Simulation summary

| Compound | Symmetry | System | Functional | Result |
|---|---|---|---|---|
| Ba3N2NiO | P4/mmm | neutral Ba vacancy defect (6-fold site), periodic cell with 28 atoms | HSE | calculated widest gap near the Fermi level 0.795 eV; calculated gap between filled and empty levels 0.000 eV; net spin moment of the cell 6 μB; largest spin moment on one atom 1.182 μB |
| ordered Sr0.5Ca0.5Si2 | I-4m2 | Na-for-Ca substitution, 1-in-5 replacement | HSE | density of states within about 0.4 eV of the Fermi level 0.259 states/eV per atom |